DFT results

Q: What does PET-OMat-S (machine-learned potential) give for PtPd3Ge2 (space group P-6m2)?
A: The volume is 15.5 Å³/atom.

Task: estimate the BEEF-vdW result for CoIr<sub>2</sub>Ni<sub>3</sub>Pd<sub>2</sub>Si<sub>4</sub> (space group Pmm2).
Answer: density of states within about 0.4 eV of the Fermi level 0.559 states/eV per atom